First-principles data

transition-state theory on rev-vdW-DF2//r2SCAN+rVV10 (no better than guessing on published processes) gives the initial uptake of (ethylcyclopentadienyl)(pyrrolyl)ruthenium with no inhibitor on clean ruthenium (0001) versus OH-terminated amorphous HfO2 (6.7 OH/nm²) (at 10 Pa precursor) (remark: this method missed its lab check on sticking probabilities; first steps on ideal surfaces, not a film's selectivity; one patch of a glass that a learned potential made; the limits are for a further step that takes 1 s or no time; this approach missed its lab check on selectivity; uptake on HfO2 may be too high; uptake on Ru(0001) may be too high) a lower limit of log_10[R_uptake(Ru(0001))/R_uptake(HfO2)] at 150 °C of 0.0 and an upper limit of log10(R_Ru(0001)/R_HfO2) for uptake at 150 °C of 8.2.